{"formula": "Hf₃O₈Ti", "sg": "I4̄2m", "case": "holes", "xc": "r²SCAN + spin-orbit coupling", "Seebeck coefficient α for a doping density of 1e+18/cm³ at 600 K [μV/K]": 800, "Seebeck coefficient α for a doping density of 1e+19/cm³ at 600 K [μV/K]": 602, "Seebeck coefficient α for a doping density of 1e+20/cm³ at 600 K [μV/K]": 405, "Seebeck coefficient α for a doping density of 1e+21/cm³ at 600 K [μV/K]": 222}
{"formula": "CsSbClF3", "sg": "I-42m", "case": "electrons", "xc": "r²SCAN + spin-orbit coupling", "Seebeck coefficient α for a doping density of 1e+18/cm³ at 600 K [μV/K]": -724, "Seebeck coefficient α for a doping density of 1e+19/cm³ at 600 K [μV/K]": -526, "Seebeck coefficient α for a doping density of 1e+20/cm³ at 600 K [μV/K]": -327, "Seebeck coefficient α for a doping density of 1e+21/cm³ at 600 K [μV/K]": -125}
{"formula": "ilmenite-type ZnTiO3", "sg": "R-3", "case": "holes", "xc": "r²SCAN + spin-orbit coupling", "Seebeck coefficient α for a doping density of 1e+18/cm³ at 600 K [μV/K]": 830, "Seebeck coefficient α for a doping density of 1e+19/cm³ at 600 K [μV/K]": 631, "Seebeck coefficient α for a doping density of 1e+20/cm³ at 600 K [μV/K]": 433, "Seebeck coefficient α for a doping density of 1e+21/cm³ at 600 K [μV/K]": 239}
{"formula": "hafnium trisulphide", "sg": "Cmcm", "case": "electron transport", "xc": "r²SCAN + spin-orbit coupling", "Seebeck coefficient α for a doping density of 1e+18/cm³ at 600 K [μV/K]": -597, "Seebeck coefficient α for a doping density of 1e+19/cm³ at 600 K [μV/K]": -399, "Seebeck coefficient α for a doping density of 1e+20/cm³ at 600 K [μV/K]": -210, "Seebeck coefficient α for a doping density of 1e+21/cm³ at 600 K [μV/K]": -89}